First-principles data

Within r2SCAN+rVV10, Co4Sb3AsS4 in P1 is found to have a formation energy referenced to the Pca21 phases of CoAsS and CoSbS of 18.49 meV per atom.
Within r2SCAN+rVV10, Co4SbAs3S4 in P1 is found to have a formation energy referenced to the Pca21 phases of CoAsS and CoSbS of 20.34 meV per atom.